Calculated properties

TaNi (P4/nmm) by r2SCAN+SOC => cell volume per atom 14.2 A^3/atom
rhombohedral SrCu (R-3m) by PBEsol+D3(BJ) => cell volume per atom 28.1 A^3/atom